methylated a-SiO2 (SiOCH model) with 2.8 Si-CH3 and 1.4 OH per nm², reaction OH* + imidazole → N2C3H3* + H2O, 1.45 nm² cell by HSE06-D3(BJ)//r2SCAN+rVV10 (remark: r2SCAN+rVV10 missed its lab check on barriers; one patch of a glass that a learned potential made; the slab may have a lower form) -> activation barrier (from the adsorbed state) 2.47 eV, transition-state energy (relative to the separated reactants) 1.34 eV
aqueous conversion of [Sn(H2O)5]²⁺ (roughly square pyramidal, singlet) to [Sn(H2O)6]²⁺ (pentagonal pyramidal, singlet), balanced by liquid water by ωB97M-V/SMD//B3LYP-D4 with no outer waters (remark: not checked against measurements) -> standard Gibbs energy change at 25 °C 6.6 kJ/mol